Simulation summary

Calculations on N at the Ir(111)/N-terminated TiN(111) coincidence interface (one impurity atom per 1.02 nm², near-coincidence match of 16:13 surface cells, in-plane rotation 13.9°, misfit accommodated by straining TiN 0.8% and 0.8%) with RPBE (remark: the same calculation in r2SCAN missed its lab check; an idealized interface, with no sites tried inside the TiN) yield a solute-induced change in the work of separation per solute atom in the Rice-Wang model, solute on the Ir side after fracture (negative = embrittling) of -2.34 eV.

Calculations on sulfur at the coincidence-lattice interface of rhodium (111) with the (0001) face of β-phase Si$_3$N$_4$ (one impurity atom per 1.56 nm², near-coincidence match of 25:3 surface cells, in-plane rotation 30°, misfit accommodated by straining Si$_3$N$_4$ 2% and 2%) with r²SCAN (remark: this method missed its lab check; an idealized interface, with no sites tried inside the Si3N4; the host has moments that may be an artifact) yield a solute-induced change in the work of separation per solute atom in the Rice-Wang model, solute on the Rh side after fracture (negative = embrittling) of -1.44 eV and a segregation-induced change in ideal work of fracture per unit area, solute ending up on the Rh fracture surface of -0.15 J/m^2.

With RPBE, we obtain for Cu (fcc) sigma-9 (221)[1$\bar{1}$0] symmetric tilt boundary containing Co (area per solute atom of 0.77 nm²) (remark: only its sign in r2SCAN was checked against measurements) a free-surface minus interface segregation energy per solute atom (Rice-Wang, negative = embrittling), with the most stable site on either fracture surface of 0.04 eV.

With RPBE, we obtain for tin impurity at the (11$\bar{2}$1)[1$\bar{1}$00] symmetric tilt boundary in hexagonal close-packed ruthenium (area per solute atom of 0.84 nm²) (remark: only its sign in r2SCAN was checked against measurements) a solute-induced change in the work of separation per solute atom in the Rice-Wang model, solute staying where cleavage leaves it (negative = embrittling) of -2.42 eV.

With GGA-PBEsol, we obtain for Ir (fcc) sigma-9 (221)[1$\bar{1}$0] symmetric tilt boundary containing Si (area per solute atom of 0.89 nm²) (remark: only its sign in r2SCAN was checked against measurements) a free-surface minus interface segregation energy per solute atom (Rice-Wang, negative = embrittling), with the most stable site on either fracture surface of -1.08 eV.

Calculations on C substituting for Si at the Σ5 (310)[001] symmetric tilt grain boundary in fluorite NiSi2 (one solute atom per 0.92 nm²) with GGA-PBEsol (remark: not checked against measurements; the fracture surfaces are metastable; a lower, rearranged form isn't counted; the cut leaves faces that lie above the crystal's plain ones) yield a free-surface minus interface segregation energy per solute atom (Rice-Wang, negative = embrittling), with the most stable site on either fracture surface of -0.26 eV.

With RPBE, we obtain for W→Ni substitution (W in place of Ni) at the Σ3 (111)[1$\bar{1}$0] symmetric tilt GB in CsCl-structure NiAl (area per solute atom of 0.57 nm²) (remark: not checked against measurements) a free-surface minus interface segregation energy per solute atom (Rice-Wang, negative = embrittling), with the most stable site on either fracture surface of -0.08 eV.

Calculations on Mg at the coincidence-type interphase boundary between (111)-oriented Cu and (0001)-oriented, Ta-terminated trigonal Ta$_2$N (one impurity atom per 0.72 nm², near-coincidence match of 13:9 surface cells, in-plane rotation 13.9°, misfit accommodated by straining Ta$_2$N -1.2% and -1.2%) with r²SCAN (remark: this method missed its lab check; an idealized interface, with no sites tried inside the Ta2N; the conductor would break within itself first) yield a Rice-Wang change in work of separation per solute atom, solute on the Ta$_2$N fracture surface (negative if embrittling) of -0.33 eV and a ΔW$_{sep}$ (solute on the Ta$_2$N fracture surface) of -0.07 J/m^2.

With RPBE, we obtain for oxygen at the coincidence-lattice interface between the (0001) face of Ru and the (001) face of TiN (one impurity atom per 1.01 nm², near-coincidence match of 16:11 surface cells, in-plane rotation 4.3°, misfit accommodated by straining TiN 3.1% and -0.2%) (remark: the same calculation in r2SCAN missed its lab check; an idealized interface, with no sites tried inside the TiN) a solute-induced change in the work of separation per solute atom in the Rice-Wang model, solute on the Ru side after fracture (negative = embrittling) of -2.06 eV.

Calculations on interstitial C at the coincidence interface of Si-terminated NiSi2(111) with Ti-terminated TiN(111) (one impurity atom per 0.88 nm², near-coincidence match of 7:12 surface cells, in-plane rotation 10.9°, misfit accommodated by straining TiN -2.8% and -2.8%) with GGA-PBEsol (remark: the same calculation in r2SCAN missed its lab check; an idealized interface, with no sites tried inside the TiN; the conductor would break within itself first) yield a Rice-Wang change in work of separation per solute atom, solute on the TiN fracture surface (negative if embrittling) of -0.90 eV.

With RPBE, we obtain for interstitial C at the coincidence interface of C54 TiSi2(001) with Ta-terminated WC-type TaN(0001) (one solute atom per 1.38 nm², matched at 7:19 surface cells, rotated by 4.2°, TaN strained by -1.2% and -1.8%, with a the shortest axis and c the longest) (remark: the same calculation in r2SCAN missed its lab check; an idealized interface, with no sites tried inside the TaN; the conductor would break within itself first) a Rice-Wang change in work of separation per solute atom, solute on the TiSi$_2$ fracture surface (negative if embrittling) of -0.26 eV.

With r²SCAN, we obtain for interstitial N segregated to the tetragonal WSi$_2$(110)/TiN(111) interface with Ti termination of the TiN (one impurity atom per 0.71 nm², near-coincidence match of 4:9 surface cells, in-plane rotation 0.2°, misfit accommodated by straining TiN 1.2% and 0.4%) (remark: this method missed its lab check; an idealized interface, with no sites tried inside the TiN; the conductor would break within itself first) a Rice-Wang change in work of separation per solute atom, solute on the WSi$_2$ fracture surface (negative if embrittling) of -0.79 eV and a ΔW$_{sep}$ (solute on the WSi$_2$ fracture surface) of -0.18 J/m^2.

With RPBE, we obtain for S on the Si site at the Si-terminated NiSi$_2$(111)/Si-terminated 3C-SiC(111) coincidence interface (one impurity atom per 1.13 nm², near-coincidence match of 9:13 surface cells, in-plane rotation 13.9°, misfit accommodated by straining SiC 2.9% and 2.9%) (remark: the same calculation in r2SCAN missed its lab check; an idealized interface, with no sites tried inside the SiC; the conductor would break within itself first; includes a transfer of charge that parted faces wouldn't have) a Rice-Wang change in work of separation per solute atom, solute on the SiC fracture surface (negative if embrittling) of -1.98 eV.

Calculations on Mg solute atom in the [001]-tilt Σ5 (210) symmetric grain boundary of bcc Mo (area per solute atom of 0.89 nm²) with r²SCAN (remark: only its sign was checked against measurements) yield a free-surface minus interface segregation energy per solute atom (Rice-Wang, negative = embrittling), with the most stable site on either fracture surface of -1.61 eV and a change in the Griffith work of interfacial separation due to the solute (most stable site on either fracture surface) of -0.29 J/m^2.

Calculations on Mg substituting for Sc at the Σ5 (210)[001] symmetric tilt grain boundary in L12 Al3Sc (one solute atom per 1.12 nm²) with GGA-PBEsol (remark: not checked against measurements) yield a free-surface minus interface segregation energy per solute atom (Rice-Wang, negative = embrittling), with the most stable site on either fracture surface of -0.57 eV.

With RPBE, we obtain for H at the coincidence interface of Ir(111) with Ta-terminated WC-type TaN(0001) (one solute atom per 1.02 nm², matched at 16:13 surface cells, rotated by 13.9°, TaN strained by 2.7% and 2.7%) (remark: the same calculation in r2SCAN missed its lab check; an idealized interface, with no sites tried inside the TaN; the conductor would break within itself first) a solute-induced change in the work of separation per solute atom in the Rice-Wang model, solute on the Ir side after fracture (negative = embrittling) of -0.34 eV.

Calculations on Al substituting for Ni at the (101) twin boundary in MnP-type NiSi (one solute atom per 1.01 nm²) with GGA-PBEsol (remark: not checked against measurements; the fracture surfaces are metastable) yield a free-surface minus interface segregation energy per solute atom (Rice-Wang, negative = embrittling), with the most stable site on either fracture surface of -0.64 eV.

With r²SCAN, we obtain for N at the coincidence interface of Cu(111) with N-terminated TiN(111) (one solute atom per 0.66 nm², matched at 4:3 surface cells, rotated by 30°, TiN strained by -2.4% and -2.4%) (remark: this method missed its lab check; an idealized interface, with no sites tried inside the TiN) a solute-induced change in the work of separation per solute atom in the Rice-Wang model, solute on the Cu side after fracture (negative = embrittling) of -0.63 eV and a segregation-induced change in ideal work of fracture per unit area, solute ending up on the Cu fracture surface of -0.15 J/m^2.

With RPBE, we obtain for Cl substituting for Al at the coincidence interface of NiAl(110) with Ta-terminated WC-type TaN(0001) (one solute atom per 1.51 nm², matched at 13:20 surface cells, rotated by 16.1°, TaN strained by 1.5% and -0.6%) (remark: the same calculation in r2SCAN missed its lab check; an idealized interface, with no sites tried inside the TaN; the conductor would break within itself first) a Rice-Wang change in work of separation per solute atom, solute on the NiAl fracture surface (negative if embrittling) of -2.15 eV.

Calculations on interstitial O at the coincidence interface of NiAl(110) with two sheets of graphene (one solute atom per 1.04 nm², matched at 9:20 surface cells, rotated by 30°, graphene strained by 0.8% and -1.2%) with r2SCAN+rVV10 (remark: the same calculation in r2SCAN missed its lab check; an idealized interface, with no sites tried inside the graphene) yield a Rice-Wang change in work of separation per solute atom, solute on the NiAl fracture surface (negative if embrittling) of -0.03 eV and a ΔW$_{sep}$ (solute on the NiAl fracture surface) of 0.00 J/m^2.

Calculations on boron at the coincidence-lattice interface between the (110) face of Mo and the (001) face of TiN (one impurity atom per 0.84 nm², near-coincidence match of 12:10 surface cells, in-plane rotation 26.2°, misfit accommodated by straining TiN -1.9% and -4.1%) with GGA-PBEsol (remark: the same calculation in r2SCAN missed its lab check; an idealized interface, with no sites tried inside the TiN; the fracture surfaces are metastable) yield a Rice-Wang change in work of separation per solute atom, solute on the TiN fracture surface (negative if embrittling) of 4.39 eV.

With GGA-PBEsol, we obtain for interstitially dissolved O at the [1$\bar{1}$0] symmetric tilt Σ3 (112) grain boundary in CsCl-type IrAl (area per solute atom of 0.88 nm²) (remark: not checked against measurements) a free-surface minus interface segregation energy per solute atom (Rice-Wang, negative = embrittling), with the most stable site on either fracture surface of -1.88 eV.

With RPBE+D4, we obtain for atomic manganese at the coherent boundary between (111)-oriented Cu and two-layer h-BN (one impurity atom per 0.66 nm², near-coincidence match of 1:1 surface cells, in-plane rotation 0°, misfit accommodated by straining BN 0.7% and 0.7%) (remark: the same calculation in r2SCAN missed its lab check; an idealized interface, with no sites tried inside the BN; includes a transfer of charge that parted faces wouldn't have) a Rice-Wang change in work of separation per solute atom, solute on the BN fracture surface (negative if embrittling) of 2.92 eV.

With RPBE, we obtain for bismuth at the coincidence-lattice interface of copper (111) with the (0001) face of β-phase Si$_3$N$_4$ (one impurity atom per 0.50 nm², near-coincidence match of 9:1 surface cells, in-plane rotation 0°, misfit accommodated by straining Si$_3$N$_4$ -0.3% and -0.3%) (remark: the same calculation in r2SCAN missed its lab check; an idealized interface, with no sites tried inside the Si3N4; the conductor would break within itself first; the fracture surfaces are metastable; includes a transfer of charge that parted faces wouldn't have) a Rice-Wang change in work of separation per solute atom, solute on the Si$_3$N$_4$ fracture surface (negative if embrittling) of -0.75 eV.